Simulation summary

| formula | space group | method | remark | highest optical phonon frequency at Γ [1/cm] |
|---|---|---|---|---|
| Sr2CrNbO6 | C2/m, No. 12 | r2SCAN meta-GGA | not the ground state; without LO-TO splitting | 829 |
| LuInS2 | P6_3/mmc, No. 194 | r2SCAN meta-GGA | without LO-TO splitting | 287 |